Simulation summary

r2SCAN meta-GGA run on monoclinic CoPb2TeO6 in C2/m, no. 12, Ga dopant on a Co site (Ga_Co), on 1 of 4 sublattice sites (remark: doubtful: the moment doesn't fit the electron count, so bands are partly filled on this k-mesh) finished: net spin magnetisation per cell = 8.815 Bohr magnetons, maximum spin magnetic moment on a single atom = 2.606 Bohr magnetons
r²SCAN+rVV10 run on Sn4HfS2Se8 in P3m1, no. 156 finished: lattice parameter along the a axis = 3.778 Å, c = 30.85 Å
r2SCAN meta-GGA run on Mn6FeCo5 in Immm, (001) surface, 5.9 Å film finished: magnetization M = 2.82 Bohr magnetons per atom
TM run on hexagonal C40 TiSi2 (0001) surface, film 6.5 angstroms in thickness finished: surface formation energy = 2.28 J/m²
vdW-DF-cx run on Zn5HgS3Te3 in P3m1, no. 156, neutral Te interstitial (Te_i), 36-atom cell, chemical potentials of the pure elements (remark: doubtful: it includes the strain energy of another functional's geometry) finished: formation energy = 1.63 eV
HSE06 hybrid DFT run on TaMo5 in P-3m1, (10-10) surface, 11.6 Å film finished: work function φ = 3.96 eV
rVV10 run on Zr2SSe3 in Pmn21 finished: bulk modulus B = 35 GPa
DFT (PBEsol) run on Y3AuAl3Si2 in P31m, neutral Au vacancy, 54-atom cell finished: mean density of states in a window of roughly ±0.4 eV centred on EF = 0.430 states/eV per atom